Calculated properties

BaSrMn₂O₆ in P6̄m2 (+2.4% uniaxial strain along [1-100], other dimensions held) was studied in DFT (r2SCAN) (remark: not the ground state), where its net spin moment equals 0.6 μB/atom.
Within PBE+D3(BJ), AlB₇N₆P₂ in Cm (at 1.5 GPa) is found to have a maximum first-shell bond length around aluminum of 1.746 Å and a relative volume variation of -4.329 %.
Within MACE-MPA-0 (machine-learned potential), Ta₂S₅ in Cmmm (remark: without LO-TO splitting) is found to have a maximum zone-center phonon frequency (no LO-TO splitting) of 362 1/cm.
AuO2 in Fmmm (+1.5% biaxial strain in the (001) plane) was studied in r2SCAN+rVV10, where its electronic DOS in a window of about ±0.2 eV centered on the Fermi energy equals 0.777 states/eV per atom, its mean Fermi speed equals 2.514 10⁵ m/s, its elastic strain energy equals 4.068 meV/atom and its mean in-plane stress (negative in compression) equals 2.882 GPa.